Crystal, Case, Functional, Remark, Result
single chlorine atom substituted into the ruthenium lattice 4.4 Å beneath the (10-11) face, -, rev-vdW-DF2, -, vertical offset of Cl above the highest atoms of the clean substrate -4.12 angstrom; Cl off-centering distance 0.53 angstrom; nearest Cl–Ru separation 2.32 angstrom; q_Bader(Cl) -0.42 e; largest shift in a host atom's position 0.12 angstrom
substitutional Cl at the Ti site 5.1 Å below the Si/Ti-terminated Ti₅Si₃(0001) surface, Cl relaxes off the site, rev-vdW-DF2, not fully relaxed, vertical offset of Cl above the highest atoms of the clean substrate -3.91 angstrom; Cl off-centering distance 2.01 angstrom; nearest Cl–Ti separation 2.39 angstrom; q_Bader(Cl) -0.91 e; largest shift in a host atom's position 0.28 angstrom
Cl in place of one N atom in the top plane of the N-terminated ε-TaN(10-11) surface, Cl relaxes off the site, rev-vdW-DF2, "metastable, as the impurity lies lower away from the site", vertical offset of Cl above the highest atoms of the clean substrate 1.33 angstrom; Cl off-centering distance 1.68 angstrom; nearest Cl–Ta separation 2.47 angstrom; q_Bader(Cl) -0.66 e; largest shift in a host atom's position 0.18 angstrom
atomic chlorine incorporated interstitially just below the Al-terminated (001) facet of θ-CuAl₂, "1.4 Cl atoms/nm², most stable site up to 2.15 Å deep", rev-vdW-DF2, -, vertical offset of Cl above the highest atoms of the clean substrate -1.14 angstrom; nearest Cl–Al separation 2.22 angstrom; q_Bader(Cl) -1.11 e
single Cl-for-W substitution 5.1 Å under the terminating Si plane of tetragonal WSi₂(112), Cl relaxes off the site, rev-vdW-DF2, -, vertical offset of Cl above the highest atoms of the clean substrate -5.42 angstrom; Cl off-centering distance 0.82 angstrom; nearest Cl–Si separation 2.11 angstrom; q_Bader(Cl) -1.01 e; largest shift in a host atom's position 0.28 angstrom
Cl in place of one Si atom 4.4 Å below the Si-terminated C54-TiSi2(111) surface, axes a < b < c, rev-vdW-DF2, the clean surface is partly reconstructed, vertical offset of Cl above the highest atoms of the clean substrate -4.46 angstrom; Cl off-centering distance 0.10 angstrom; nearest Cl–Ti separation 2.49 angstrom; nearest Cl–Si separation 2.69 angstrom; q_Bader(Cl) -0.80 e; largest shift in a host atom's position 0.29 angstrom
substitutional Cl at the Si site 1.9 Å below the Co/Si-terminated CoSi₂(110) surface, -, rev-vdW-DF2, -, vertical offset of Cl above the highest atoms of the clean substrate -1.78 angstrom; Cl off-centering distance 0.11 angstrom; nearest Cl–Co separation 2.19 angstrom; q_Bader(Cl) -0.48 e; largest shift in a host atom's position 0.32 angstrom
subsurface Cl interstitial in Cu(111), "2.0 Cl atoms/nm², most stable site 2.15 to 4.3 Å deep", rev-vdW-DF2, "a whole plane shifted sideways, so it may depend on the slab's size; metastable, as a structure with a displaced host atom lies lower", vertical offset of Cl above the highest atoms of the clean substrate -2.10 angstrom; nearest Cl–Cu separation 2.30 angstrom; q_Bader(Cl) -0.53 e
substitutional Cl atom in the top layer of Mo(111), Cl relaxes off the site, rev-vdW-DF2, "run without spin, though it may be magnetic; metastable, as the impurity lies lower away from the site", vertical offset of Cl above the highest atoms of the clean substrate 0.77 angstrom; Cl off-centering distance 1.64 angstrom; nearest Cl–Mo separation 2.58 angstrom; q_Bader(Cl) -0.64 e; largest shift in a host atom's position 0.09 angstrom
Cl in place of one Si atom in the top plane of the Si-terminated ZrSi2(021) surface, "axes c < a < b, Cl relaxes off the site", rev-vdW-DF2, -, vertical offset of Cl above the highest atoms of the clean substrate 0.87 angstrom; Cl off-centering distance 1.87 angstrom; nearest Cl–Zr separation 2.61 angstrom; q_Bader(Cl) -0.68 e; largest shift in a host atom's position 0.19 angstrom
Cl-substituted CoAl(110) (one Al replaced in the terminating Al/Co plane), Cl relaxes off the site, rev-vdW-DF2, -, vertical offset of Cl above the highest atoms of the clean substrate 1.45 angstrom; Cl off-centering distance 1.94 angstrom; nearest Cl–Co separation 2.22 angstrom; q_Bader(Cl) -0.49 e; largest shift in a host atom's position 0.16 angstrom
one Cl atom filling a single Al vacancy 2.1 Å beneath the Al/Ni-terminated (110) facet of NiAl, -, rev-vdW-DF2, -, vertical offset of Cl above the highest atoms of the clean substrate -1.58 angstrom; Cl off-centering distance 0.65 angstrom; nearest Cl–Ni separation 2.22 angstrom; nearest Cl–Al separation 2.62 angstrom; q_Bader(Cl) -0.66 e; largest shift in a host atom's position 0.35 angstrom